Calculations on ordered GeSe₀.₅Te₀.₅ in Cm with EV93 (remark: doubtful) yield a reciprocal of the direction-averaged inverse hole effective mass of 0.212 mₑ. With r2SCAN, we obtain for HInOSe in P2₁/m (remark: doubtful) a reciprocal of the direction-averaged inverse hole effective mass of 0.468 mₑ. With PBEsol, we obtain for K5Br4I in C2/m (on the lattice of Tl5Br4I) (remark: doubtful) a reciprocal of the direction-averaged inverse hole effective mass of 1.499 mₑ. With r2SCAN, we obtain for CaIn2BaCl6 in R3 (on the lattice of CaIn2PbCl6) (remark: doubtful: two programs disagree under PBEsol) a reciprocal of the direction-averaged inverse hole effective mass of 3.882 mₑ.